First-principles data

| crystal | symmetry | system | method | remark | result |
|---|---|---|---|---|---|
| Ta3W3C2N4 | P3m1, no. 156 | - | HSE | - | K_0 395 GPa |
| CaLaSe2 | P4/mmm, no. 123 | neutral Ca antisite on the La site (Ca_{La}), 32-atom simulation cell | r²SCAN | - | density of states within about 0.4 eV of the Fermi energy 0.328 states/eV per atom |
| ordered In0.2Al0.8P0.8As0.2 (010) surface | Imm2, no. 44 | film thickness 7.9 Å | r2SCAN+D4 | - | electron affinity 4.18 eV |
| Sc4GeN3 | P63/mmc, no. 194 | In atom occupying a Ge lattice site (In_{Ge}), 1 out of 6 | r²SCAN | - | density of states within about 0.4 eV of the Fermi energy 0.185 states/eV per atom |
| Ca4Mg3H14 | P31m, no. 157 | neutral Ca-site vacancy (V_{Ca}) (site 2 of 2), vs. pure elements, 63 atoms/cell | DFT-LDA | doubtful: it includes the strain energy of another functional's geometry | E_f 6.53 eV |
| PuPt2 | Fd-3m, no. 227 | Co atom occupying a Pt lattice site (Co_{Pt}), 1 out of 16 | GGA-PBEsol | doubtful | unit-cell edge length a 7.569 Å; average of the 6 shortest interatomic distances from the doping site 2.588 Å; relative change in volume per atom -1.242 % |
| FeCo4Ge | - | film, in (100) orientation,, approximately 15 Å thick, indexed in the ordered unit cell, with Pt on the outermost Co sites | HISS | doubtful | vacuum work function 4.76 eV |
| Ta8Nb | I4/mmm, no. 139 | neutral Nb antisite on the Ta site (Nb_{Ta}) (next to 8 Ta), 27-site supercell, μ_Nb at the Nb-rich limit | HSE | doubtful: it includes the strain energy of another functional's geometry | E_f -0.03 eV |